Calculated properties

TaMoReS₆ (Cm), two-dimensional (2D) nanosheet, 1 layer by HSE06+D3 → ionization potential 6.0 eV
(100) CsKS surface (P4/nmm), 10.1 Å film by LDA → ionization potential 3.2 eV
Ag2B2SSe3 (C2), (100) surface, 9.0 Å film by vdW-DF-cx → ionization potential 5.5 eV
ScCuSe₂, film, in (110) orientation,, about 11 Å thick (on the ordered crystal's own axes), with S for the outermost Se by HSE06 → ionization potential 5.7 eV
(010) LaTaN₂O surface (Pbcm), 5.6 Å film by PBEsol → ionization potential 4.3 eV
(001) ZrP₂O₇ surface (Pnnm), 5.4 Å film by PBEsol → ionization potential 8.6 eV
(11-20) La₂PdNiSb₂ surface (P-6m2), 6.7 Å film by PBEsol → ionization potential 3.8 eV
(001) CsI₂Br surface (Pnma), 9.7 Å film by PBEsol → ionization potential 6.0 eV
SrBiSe₂F, two-dimensional (2D) nanosheet by HSE06 (remark: doubtful: the cell's symmetry or starting geometry may have kept it from a lower structure) → ionization potential 5.5 eV
CaO2 (Immm), (001) surface, 9.1 Å film by HSE06 → ionization potential 4.8 eV
SnSiGe2 (P-3m1), (10-10) surface, 14.3 Å film, hydrogen-capped by r2SCAN+SOC → ionization potential 4.4 eV
Pd3NiSe8 (C2/m), sheet, 1 layer by HSE06+D3(BJ) → ionization potential 5.7 eV
GeI₂ (P-3m1), two-dimensional (2D) nanosheet, 2 layers by TASK → ionization potential 6.0 eV
Pb2SSe (I41/amd), (001) surface, 9.0 Å film by EV93 → ionization potential 3.9 eV
(100) InGa₂As₂Sb surface (Imm2), 6.3 Å film by r²SCAN → ionization potential 5.0 eV
(110) La₂Se₃ surface (P2₁/m), 11.3 Å film by HISS → ionization potential 6.3 eV